## amorphous SiO$_2$ with 4.1 OH groups/nm², N atom (in a molecule with no bond to the surface; bonded to 2 C and Ta; one of 4 alike) of intact adsorbed Ta(NMe2)5, areal coverage of 0.69 per square nanometer
r2SCAN ΔSCF on r2SCAN+rVV10 geometries results
remark: not checked against measurements; one small patch, and a learned potential made the glass; the surface is metastable, as it has a lower form; at best metastable, as a reacted form is lower
N 1s core-level shift vs. N bonded to 2 C and Ta in gas-phase Ta(NMe2)5, averaged over 4 such atoms: -0.03 eV
initial state contribution to the N 1s XPS shift relative to N bonded to 2 C and Ta in Ta(NMe2)5 vapour, mean of 4 such atoms: 0.65 eV
ΔE$_{FS}$(N 1s) relative to N bonded to 2 C and Ta in gaseous Ta(NMe2)5, mean over 4 such atoms: -0.68 eV

## SiO$_2$/GaN (polar faces), N atom (bonded to 4 Ga at 1.86 to 1.95 Å; 1.9 Å from the defect's centre; 1.6 Å into the GaN from the interface at the Ga face (0001) of GaN) at a Ga dangling bond (backed by three N) (charge +1; 1.1 Å into the GaN from the interface at the Ga face (0001) of GaN) in a stack
r2SCAN ΔSCF on HSE06 geometries results
remark: atoms' shifts narrowly missed their lab check; one small model of the interface
N 1s binding energy minus its average over interior sites of the GaN without the defect: 0.48 eV

## pristine Cu(100), N atom (bonded to 2 C and Si, and to Cu of the surface; one of 2 alike) of intact adsorbed SiMe2(NMe2)2, areal coverage of 0.99 per square nanometer
RPBE ΔSCF on r2SCAN+rVV10 geometries results
remark: not checked against measurements; the hole is probably overscreened in this small cell
work-function-corrected N 1s BE shift (adsorbate-free surface Φ added) relative to N bonded to 2 C and Si in gas-phase Me2Si(NMe2)2: 0.43 eV

## NiSi(010) (clean surface, Pnma indexing, b = shortest axis), N atom (bonded to H and 2 Si, and to Si of the surface) of intact adsorbed SiMe3(NHSiMe3), areal coverage of 0.44 per square nanometer
RPBE ΔSCF on r2SCAN+rVV10 geometries results
remark: not checked against measurements; the thin slab distorts; the surface is metastable, as it has a lower form; at best metastable, as a reacted form is lower
core-level N 1s binding-energy shift (relative to N bonded to H and 2 Si in gaseous SiMe3(NHSiMe3), after adding the adsorbate-free surface's work function): 0.96 eV

## wurtzite AlN in P63mc, S on N's site next to a vacancy of N, charge -2, atom: N with 4 Al at 1.84 to 2.07 Å, 3.1 Å from the defect
PBEsol ΔSCF on r2SCAN geometries results
remark: such values missed their lab check
N 1s BE shift vs. pristine crystal: -1.72 eV

## amorphous InGaZnO$_4$ with 6.9 OH groups/nm², N atom (in C4H12N2Zr; bonded to 2 C and Zr) of the adsorbed product of the step O-H* + O-Zr(NMe2)3* → (O)2Zr(NMe2)2* + HNMe2 (earlier: Zr(NMe2)4 binds at O-H and loses NMe2 as HNMe2), areal coverage of 0.86 per square nanometer
HSE06 ΔSCF on r2SCAN+rVV10 geometries results
remark: not checked against measurements; one small patch, and a learned potential made the glass; the surface is metastable, as it has a lower form; the product may have lower forms
ΔE$_b$(N 1s) vs. gas-phase Zr[N(CH3)2]4 (N bonded to 2 C and Zr): -0.58 eV

## pristine Rh(111), N atom (in NH2; bonded to 2 H, and to 2 Rh of the surface) of the adsorbed product of the step NH3 → NH2* + H* (NH3 dissociates at a bond to H), areal coverage of 1.01 per square nanometer
PBEsol ΔSCF on r2SCAN+rVV10 geometries results
remark: not checked against measurements; the product may have lower forms
shift in N 1s core ionisation energy (binding energy plus adsorbate-free surface work function) relative to nitrogen attached to 3 H in NH$_3$ gas: -2.03 eV

## bare m-HfO$_2$(-111) surface, N atom (bonded to 2 C and Zr; one of 2 alike) of intact adsorbed Zr(NMe2)4, areal coverage of 0.76 per square nanometer
HSE06 ΔSCF on r2SCAN+rVV10 geometries results
remark: not checked against measurements
ΔE$_b$(N 1s) vs. gas-phase Zr[N(CH3)2]4 (N bonded to 2 C and Zr): -0.45 eV